DFT results

Compound, Space group, System, Functional, Remark, Result
Zr2TiVS8, #164, "neutral sulfur-site vacancy (v_S) (site 1 of 4), simulation box of 36 atoms", r2SCAN+D3(BJ), -, net spin magnetic moment per cell 5 μ_B; largest local spin magnetic moment μ_spin 1.292 μ_B
TiMo8, #139, -, r2SCAN+SOC, -, volume per atom 15.6 Å³/atom
In5P3S3, #6, "lead-for-indium substitution (PbIn) (next to 1 P and 3 S), 1 in every 15 substituted", LDA, doubtful: it includes the strain energy of another functional's geometry, ΔE_sub 1.45 eV
NpSi, Cmcm, "(001) surface, 17.0 Å film", PBEsol+SOC, doubtful: it includes the strain energy of another functional's geometry, surface energy γ 1.77 J/m^2
BaCaAg2Zn2, #164, -, r²SCAN, -, N(E) within ~0.2 eV of EF 0.604 states/eV per atom
scheelite-type LuVO4(101) surface, #88, 13.5 Å thick, HSE06, -, conduction band minimum below the vacuum level 2.56 eV
PdNiZnIn(110) surface, #216, 4.3 Å thick, HSE06, doubtful: it includes the strain energy of another functional's geometry, surface energy γ 1.07 J/m^2
Ta4W3Ir, #47, "niobium-for-tantalum substitution (NbTa) (next to 2 Ir and 6 W), 1 in every 16 substituted", r2SCAN+SOC, doubtful: it includes the strain energy of another functional's geometry, ΔE_sub 0.21 eV